Calculated properties

Q: What does r²SCAN give for Mg6 Sn3 Sr2 (space group P-62m)?
A: The nearest neighbours (Mg–Sn) is 2.84 Å and the nearest neighbours (Sr–Sn) is 3.61 Å.